Calculated properties

SiO2-covered 4H-SiC(11-20), C atom (bonded to 1 O at 1.27 Å and 2 Si at 1.88 to 1.90 Å; 2.2 Å from the defect's centre; 0.9 Å into the 4H-SiC from the interface) at a Si dangling bond (backed by three C) with added F (charge +2; at the interface) in a stack by HSE06 (remark: one small model of the interface; includes a wider rearrangement of the stack) → intrinsic-atomic-orbital (IAO) charge of C (ground state) -0.09 e